DFT results

Li2PtIn(210) slab (F-43m, #216) / DFT (r2SCAN) / electron work function 3.56 eV